Simulation summary

Q: What does ωB97M(2)//PBE0-D3(BJ) give for the gas-phase reaction [LiEt]2 → 2 LiEt?
A: The Δ_dissH(298 K) is 187.7 kJ mol⁻¹.

Q: What does PBE0-D3(BJ) give for the gas-phase reaction [Ga(OH)]2 → 2 Ga(OH) (remark: not checked against measurements)?
A: The Δ_dissH(298 K) is 112.0 kJ mol⁻¹ and the entropy of reaction at 298 K and 1 bar is 163 J/(mol K).

Q: What does ωB97M-V//PBE0-D3(BJ) give for the gas-phase reaction Al2I6 → 2 AlI3 (remark: not checked against measurements)?
A: The enthalpy change of dissociation at 298 K is 105.2 kJ mol⁻¹.

Task: estimate the PBE0-D3(BJ) result for the gas-phase reaction [ZnPh2]2 → 2 ZnPh2 (remark: not checked against measurements; the dimer is a loose pair).
Answer: Δ_dissH(298 K) 54.9 kJ mol⁻¹ and entropy of reaction at 298 K and 1 bar 183 J/(mol K)

Task: estimate the CCSD(T)//PBE0-D3(BJ) result for the gas-phase reaction [BH2Et]2 → 2 BH2Et (remark: not checked against measurements).
Answer: Δ_dissH(298 K) 132.4 kJ mol⁻¹

Q: What does CCSD(T)//PBE0-D3(BJ) give for the gas-phase reaction [Cu(NH2)]2 → 2 Cu(NH2) (remark: not checked against measurements)?
A: The Δ_dissH(298 K) is 257.6 kJ mol⁻¹.

Q: What does CCSD(T)//PBE0-D3(BJ) give for the gas-phase reaction [BMe2(vinyl)]2 → 2 BMe2(vinyl) (remark: not checked against measurements; the dimer is a loose pair)?
A: The Δ_dissH(298 K) is 14.4 kJ mol⁻¹.

Q: What does CCSD(T)//PBE0-D3(BJ) give for the gas-phase reaction [TaMe5]2 → 2 TaMe5 (remark: not checked against measurements; the dimer is a loose pair)?
A: The Δ_dissH(298 K) is 14.2 kJ mol⁻¹.

Q: What does PBE0-D3(BJ) give for the gas-phase reaction Ti2F8 → 2 TiF4 (remark: not checked against measurements)?
A: The enthalpy change of dissociation at 298 K is 23.9 kJ mol⁻¹ and the entropy of reaction at 298 K and 1 bar is 146 J/(mol K).

Q: What does ωB97M-V//PBE0-D3(BJ) in PySCF give for the gas-phase reaction [Sr(OH)2]2 → 2 Sr(OH)2 (remark: not checked against measurements)?
A: The Δ_dissH(298 K) is 251.6 kJ mol⁻¹.

Task: estimate the ωB97M(2)//PBE0-D3(BJ) result for the gas-phase reaction [Sc(tBu)3]2 → 2 Sc(tBu)3 (remark: not checked against measurements; the functionals disagree widely; a species has a lower, rearranged form).
Answer: Δ_dissH(298 K) 139.5 kJ mol⁻¹

Task: estimate the PBE0-D3(BJ) result for the gas-phase reaction [Sn(OtBu)2]2 → 2 Sn(OtBu)2 (remark: not checked against measurements).
Answer: Δ_dissH(298 K) 159.2 kJ mol⁻¹ and entropy of reaction at 298 K and 1 bar 220 J/(mol K)